Simulation summary

With r²SCAN, we obtain for YCuZnGa2 [I-4m2] (remark: metallic, and in good metals electrons carry most of the heat) a bulk/shear modulus ratio of 1.97, a longitudinal speed of sound of 4.84 km s⁻¹, a transverse speed of sound of 2.66 km s⁻¹, an average elastic wave velocity v$_m$ of 2.97 km s⁻¹, a characteristic Debye temperature Θ of 341 K and a minimum phonon thermal conductivity of 0.84 W m-1 K-1.
With r²SCAN, we obtain for Ca2Pd3CuGa4 [P-4m2] (remark: metallic, and in good metals electrons carry most of the heat) a bulk/shear modulus ratio of 5.35, a longitudinal speed of sound of 4.13 km s⁻¹, a transverse speed of sound of 1.60 km s⁻¹, an average elastic wave velocity v$_m$ of 1.81 km s⁻¹, a characteristic Debye temperature Θ of 204 K and a minimum phonon thermal conductivity of 0.58 W m-1 K-1.